DFT results

Pb2ClF5 (space group I4mm) by vdW-DF3-opt2 (remark: doubtful: it includes the strain energy of another functional's geometry) -> alloy formation enthalpy from the Fm3̄m parent compounds PbF₃ and PbCl₃ -6.443 meV/atom
tetragonal Cl₂FPb (space group I4/mmm) by PBEsol (remark: doubtful: the cell and its end members may not have kept one structure) -> alloy formation enthalpy from the Fm3̄m parent compounds PbF₃ and PbCl₃ -6.041 meV/atom